DFT results

Ga-site Si with added H close to the a-Al2O3/a-InGa3Zn2O8 interface, within non-crystalline InGa3Zn2O8, 2.0 Å from interface no. 1; TASK (remark: one site in one model; shallow levels aren't counted; the passivant doesn't stay bonded at the defect; includes a wider rearrangement of the stack; its depth differs with its charge); equilibrium trap charge state with E_F at E_v of a-InGa3Zn2O8 2 e; stable charge state at the CBM of amorphous InGa3Zn2O8 0.00 e
complex of a Ga vacancy and 2 added H near the a-HfO2/a-InGa3Zn2O8 interface, within non-crystalline InGa3Zn2O8, 3.0 Å from interface no. 1; HISS (remark: one site in one model; shallow levels aren't counted; the passivant doesn't stay bonded at the defect; includes a wider rearrangement of the stack); equilibrium trap charge state with E_F at E_v of a-InGa3Zn2O8 2 e; stable charge state at the CBM of amorphous InGa3Zn2O8 -1 e